Calculated properties

When an In atom (neighbours O at 2.11, 2.12, 2.20 and 2.24 Å; H at 1.78 Å; nearest metal Zn at 3.01 Å; 1.78 Å from the defect) at an O vacancy holding one H (charge -1; as H on metal; the missing O was bonded to 2 In and 1 Zn; nearest metals In at 2.0 Å, In at 2.1 Å, Zn at 2.4 Å, Ga at 2.8 Å and Ga at 2.9 Å) in amorphous InGaZnO$_{4}$ is calculated with LAK ΔSCF on r2SCAN geometries (remark: not checked against measurements; a learned potential made the glass; metals trap two of the electrons, and in HSE06 such forms are almost never as stable as charge +1; without the cell's charged background, about 0.2 eV higher per unit of positive charge), the In 3d core-level binding energy shift relative to the In average in the defect-free film is 0.20 eV.

We ran LAK ΔSCF on r2SCAN geometries on an In atom (neighbours O at 2.05, 2.13, 2.16, 2.17 and 2.37 Å; H at 1.93 Å; nearest metal In at 3.03 Å; 1.93 Å from the defect) at interstitial H (charge -1; as H on metal; nearest metals In at 1.9 Å, In at 2.0 Å, In at 2.9 Å, In at 3.0 Å and In at 3.2 Å) in amorphous In$_{2}$O$_{3}$ (remark: not checked against measurements; a learned potential made the glass; usually not the lowest form at this charge; without the cell's charged background, about 0.2 eV higher per unit of positive charge) and found that its In 3d core-level binding energy shift relative to the In average in the defect-free film is -0.57 eV.